Computed values

PBEsol on HSE06 geometries run on 4H-SiC, Si on the C site paired with Ti substituting for Si, 4H polytype, charge +1, spin 1/2, on the quasi-cubic site of C and the quasi-cubic site of Si, about C3v symmetry, nucleus: Si with 4 C at 1.89 to 1.90 Å, 3.36 Å from the atom with the most spin (remark: the isotropic part lacks core polarization) finished: ²⁹Si Fermi contact term = -15.0 MHz, anisotropic part b of the silicon-29 hyperfine interaction (where A∥ = a + 2b) = -0.28 MHz